At the r2SCAN+rVV10 level, initially bare InP(110), after adsorbing 4.1 H per nm² (1.47 nm² cell) (remark: from a provisional projection) shows a mean H-P ICOHP (added H bonded to 1 P) of -6.39 eV and a mean H-P bond order ICOBI (added H bonded to 1 P) of 0.96.